Within DFT-HSE06, AuTaO4 (space group P2/c, monoclinic) is found to have a calculated direct band gap of 2.71 eV. TaS2Cl2 (space group C2/m, monoclinic) was studied in DFT-HSE06, where its calculated direct band gap equals 2.45 eV. Within DFT-HSE06, VO2 (space group P4/nmm, tetragonal) is found to have a calculated direct band gap of 4.20 eV, a density ρ of 3.04 g cm⁻³ and a formation energy ΔEcp relative to the most competing phases of 86 meV/atom. Experiment gives VO2 (P21/c) a density of 4.65 g/cm³ (specific gravity). Ba3PO2N2F (space group C2/c, monoclinic) was studied in DFT-HSE06, where its calculated direct band gap equals 4.37 eV and its calculated band gap with SOC equals 4.23 eV. Within DFT-HSE06, Dy3ScS6 (space group Ia-3, cubic) (remark: 4f levels left out) is found to have a calculated direct band gap of 2.99 eV and a calculated band gap with SOC of 2.94 eV. Within DFT-HSE06, SnB2O4 (space group Ama2, orthorhombic) is found to have a calculated direct band gap of 4.74 eV and a calculated band gap with SOC of 4.61 eV. Within DFT-HSE06, BaMg2N2 (space group P-3m1) is found to have a calculated direct band gap of 2.29 eV and a calculated band gap with SOC of 1.93 eV. Within PBE0, double perovskite Sr2ZnWO6 (space group P21/c, monoclinic) is found to have a calculated direct band gap of 5.64 eV, a density ρ of 6.91 g cm⁻³ and a formation energy ΔEcp relative to the most competing phases of -1 meV/atom. Within DFT-HSE06, Bi2NiO4 (space group P4/ncc, tetragonal) is found to have a calculated direct band gap of 2.47 eV and a calculated band gap with SOC of 2.20 eV. Ba3Rh2O9 (space group R-3c) was studied in DFT-HSE06, where its calculated direct band gap equals 2.17 eV. Within r2SCAN+rVV10, Cu4GeS2F4 (space group P4/mnc, tetragonal) is found to have a calculated direct band gap of 0.47 eV. Within DFT-HSE06, Ba9Sc2Hf6O23F2 (space group I4/mmm, tetragonal) is found to have a calculated direct band gap of 4.42 eV. Rb2Ca3Bi2O9 (space group R32, rhombohedral) was studied in r2SCAN0, where its calculated direct band gap equals 4.33 eV and its density ρ equals 5.59 g cm⁻³. elpasolite Rb2NaCrF6 was studied in r2SCAN+U, where its calculated direct band gap equals 4.10 eV. Ba2CaTe3 (space group P-3m1, trigonal) was studied in DFT-HSE06, where its calculated direct band gap equals 2.83 eV and its calculated band gap with SOC equals 1.90 eV. KAl2O2N (space group Amm2, orthorhombic) was studied in DFT-HSE06, where its calculated direct band gap equals 5.24 eV.